We ran SevenNet-l3i5 (machine-learned potential) on PbTi2SnSe6 in P4/mmm, tetragonal and found that its lowest Γ-point phonon frequency excluding acoustic modes (imaginary reported as negative) is -108.4 cm-1.